According to DFT-PBEsol, Ba3FeO8Ru (R3m) (remark: doubtful: the cell and its end members may not have kept one structure) has an alloy formation enthalpy from the R-3m parent compounds Ba3Fe2O8 and Ba3Ru2O8 of -5.506 meV per atom.